Calculated properties

An O atom (bonded to 2 In and 1 Zn; 3.29 Å from the defect) at interstitial H (charge -1; as a hydroxyl; nearest metals Zn at 2.5 Å, In at 2.5 Å, In at 2.6 Å, Zn at 2.6 Å and In at 3.6 Å) in InGaZnO$_4$ in a low-density amorphous state at 5.24 g/cm³ was studied in HSE06 on r2SCAN geometries (remark: such values missed their lab check; a learned potential made the glass; metals trap two of the electrons, and in HSE06 such forms are almost never as stable as charge +1; includes a lasting rearrangement of the glass), where its ¹⁷O QCC (C_Q) equals 5.40 MHz.